Calculated properties

| Formula | Symmetry | Theory | Remark | Result |
|---|---|---|---|---|
| B1 C1 Co1 Sc1 | P4/nmm, tetragonal | r2SCAN meta-GGA | - | L* (CIELAB colour) 75; a* (CIELAB colour) 0.00; b* 5; CIELAB chroma 5 |
| Ba3SnSb2O9 | P-3m1 | r2SCAN meta-GGA | - | 400–700 nm absorption cross section per volume of a sphere in water in the small-particle limit 9.2 μm²/μm³; 700–1350 nm absorption cross section per volume of a sphere in water in the small-particle limit 33 μm²/μm³ |
| Cl6 Mg1 Mn1 Rb1 | C2, monoclinic | r²SCAN+U+rVV10 shifted to the HSE06 gap | - | theoretical E_onset − E_g 0.05 eV; absorption threshold for vertical transitions at α = 10 μm⁻¹ 2.64 eV; absorption coefficient at 589 nm from direct transitions 0.60 per μm; limiting efficiency of a 0.5-micrometre-thick solar cell based on the direct absorption spectrum 13.9 % |
| Mo3 O10 Rb2 | C2/c, monoclinic | r2SCAN meta-GGA | - | bulk modulus B_0 23 GPa |
| La2YCo2 | C2/c | r2SCAN meta-GGA | - | total magnetic moment per atom 0.00 Bohr magnetons per atom |
| Ir1 Rh1 Si2 Y2 | Pmc21, orthorhombic | r2SCAN meta-GGA | metallic, and in good metals electrons carry most of the heat | K/G 1.91; compressional wave velocity 5.41 km/s; sound velocity v_T (shear mode) 3.00 km/s; Debye sound velocity v_D 3.35 km/s; Debye temp. 380 K; glass limit of κ_lat 0.93 W m-1 K-1 |
| C16H15BrN2OS2 | P-1, triclinic | r²SCAN + spin-orbit coupling | - | SOC-corrected r2SCAN band gap 2.19 eV |
| Cu1 Ge2 Ni1 O6 | C2/c, monoclinic | HSE06 hybrid DFT | - | theoretical lowest direct bandgap 3.59 eV |
| TiVSnC | P-3m1 | r2SCAN meta-GGA | - | L* (CIELAB colour) 73; a* (CIELAB colour) 1; b* -1; CIELAB chroma 2 |
| Mg1 N2 O6 | Pca21, orthorhombic | r2SCAN meta-GGA | - | effective electron mass in the c direction 5.0 m_e; a-axis electron effective mass 32 m_e |
| O3 Pt1 Ra1 | P63mc, hexagonal | r2SCAN meta-GGA | - | mean net atomic charge of Ra from Bader analysis 1.68 e; mean net atomic charge of Pt from Bader analysis 1.44 e; mean net atomic charge of O from Bader analysis -1.04 e |
| Co1 Fe1 Ti2 | Fm-3m, cubic | r2SCAN meta-GGA | - | 400–700 nm absorption cross section per volume of a sphere in water in the small-particle limit 9.4 μm²/μm³; 700–1350 nm absorption cross section per volume of a sphere in water in the small-particle limit 4.5 μm²/μm³ |
| Cs1 Rb1 Sn1 Zn1 | P21/m, monoclinic | HSE06 hybrid DFT | - | theoretical band gap E_g 0.85 eV |
| C6H9NO7S | P-1, triclinic | HSE06 hybrid DFT | - | theoretical lowest direct bandgap 4.23 eV; theoretical fundamental gap including spin–orbit effects 4.23 eV |
| Ag1 Ca2 Ga1 | Amm2, orthorhombic | r2SCAN meta-GGA | - | g(E_F) 0.83 per eV per atom |
| Ti3Ni12Si | P4/mmm | r2SCAN meta-GGA | - | L* (CIELAB colour) 83; a* (CIELAB colour) 2; b* -2; CIELAB chroma 3 |